Calculated properties

With MACE-MPA-0 (machine-learned potential), we obtain for rhombohedral Fe₄CoAl₂ intermetallic (space group #166) (remark: without LO-TO splitting) an ω_max(Γ) of 314 cm^-1.
With DFT (r2SCAN), we obtain for Zr4Ni4LiAg (space group P4/m) an electronic DOS in a window of about ±0.4 eV centered on the Fermi energy of 0.694 states/eV per atom.
With rev-vdW-DF2, we obtain for 1T-Nb₂CS₂ an electronic DOS in a window of about ±0.2 eV centered on the Fermi energy of 0.289 states/eV per atom.
Calculations on trigonal WPtS₃Te (space group #156) with DFT (LDA) (remark: doubtful: it includes the strain energy of another functional's geometry) yield a heat of formation of -0.40 eV/atom.
Calculations on trigonal Pb₃HfTiMnO₉ (space group #156) with DD-r2SCANH yield a theoretical E_gap of 2.84 eV.
With WC, we obtain for hexagonal potassium niobium vanadium sulfide (K₂NbVS₄) (space group #187) (remark: doubtful: it includes the strain energy of another functional's geometry) a heat of formation of -1.18 eV/atom.
Calculations on cubic NbIr₂ intermetallic (space group #227) with hybrid DFT (HSE06) yield a heat of formation of -0.27 eV/atom.
Calculations on tetragonal Ti₃Mo₄ intermetallic (space group #139) (under biaxial strain of +0.8% in the (001) plane) with r2SCAN+SOC yield an electronic DOS in a window of about ±0.2 eV centered on the Fermi energy of 1.015 states/eV per atom.
Calculations on GaAl3P4 (space group Pmm2) with DD-RSH-CAM yield a theoretical direct band gap of 2.323 eV.
With r2SCANh, we obtain for tetragonal magnesium scandium aluminum telluride (MgScAlTe₄) (space group #82) (+0.5% uniaxial deformation along [110]) a theoretical direct band gap of 2.583 eV.
Calculations on orthorhombic CO₂ (space group #62) (at 1 gigapascals) with HSE06+D3 yield a lattice constant a of 8.885 angstrom, a b of 5.106 angstrom, a unit-cell parameter c of 3.656 angstrom, a density of 1.762 g cm⁻³, an average nearest-neighbor distance of 1.162 angstrom and a minimum first-shell distance around O of 1.162 angstrom. When CO2 (dry ice, Pa-3) at ambient pressure is measured, the density is 1.563 g/cm³.
With DFT-PBEsol, we obtain for tetragonal manganese silver tin sulfide (Mn₂AgSnS₄) (space group #121) a heat of formation of -0.35 eV/atom.